DFT results

Compound, Case, Method, Remark, Result
Si(OEt)4 adsorbed on amorphous SiO2 with 4.1 OH per nm², "coverage 0.69 per nm², intact", RPBE-D3//r2SCAN+rVV10, "the same calculation in r2SCAN+rVV10 missed its lab check; one small patch, and a learned potential made the glass; the surface is metastable, as it has a lower form", E_ads (negative for stable adsorption) -1.46 eV
amorphous InGaZnO4 of low density (4.75 g/cm³), "O atom (bonded to 2 Ga and 1 Zn; 3.97 Å from the defect) at interstitial H (charge -1; as H on metal; nearest metals In at 1.9 Å, In at 2.1 Å, In at 2.8 Å, In at 2.8 Å and Zn at 2.9 Å)", r²SCAN, "not checked against measurements; a learned potential made the glass; the structure isn't a minimum in HSE06; usually not the lowest form at this charge; without the cell's charged background, about 0.2 eV higher per unit of positive charge; with the core hole its sign may differ", initial-state O 1s binding energy relative to the average for oxygen in the defect-free film 0.20 eV; initial-state O 1s core-level binding energy shift relative to the same atom in the defect-free structure 0.00 eV
"freestanding HfO2 membrane with (110) faces and 8 cation layers, derived from the polar oIII polymorph (Pca2_1)", "polar axis c, with 1 × (O replaced by 2 F) on each face per 36 Å² cell", r2SCAN+rVV10, not checked against measurements, "effective CN in cation plane 1, numbered from the surface inward and averaged over both faces 5.8; effective CN in cation plane 2, numbered from the surface inward and averaged over both faces 6.6; effective CN in cation plane 3, numbered from the surface inward and averaged over both faces 6.8; effective CN in cation plane 4, numbered from the surface inward and averaged over both faces 6.8"
"Ru (0001), bare", "tetrakis(dimethylamido)hafnium adsorbed on a full inhibitor layer of methanesulfonic acid (bound by MeSO3H → CH3SO3* + ½ H2; 5.7 per nm²), 1.57 nm² cell", r2SCAN+rVV10, not checked against measurements, ΔE_ads for the molecularly adsorbed state (negative = stable) -0.71 eV
Si(001)-(2×1) surface covered with adsorbed chlorine, "band of the Si-Cl stretch of Cl bonded to Si (one mode per cell) at the reacting site before the step H(g) + Cl* → HCl(g) (at a surface Si atom), 2.4 nm² cell", r2SCAN+rVV10, -, ν̃_harm 549 1/cm
W at the Σ11 (113)[1-10] symmetric tilt grain boundary in bcc Mo, "substituting for Mo, 3.04 solute atoms per nm²", r2SCAN + Landauer transport, this method missed its lab check on pure metals' clean boundaries; the solute hardly binds there; the solute's site lies off the boundary plane; may not be converged, solute-induced increase in specific grain boundary resistance 0.016 fΩ m²; RA product 0.874 fΩ m²; mean probability of electron backscattering at the interface 51.6 %; area-normalized Landauer conductance 0.5907 ×10¹⁵ S/m²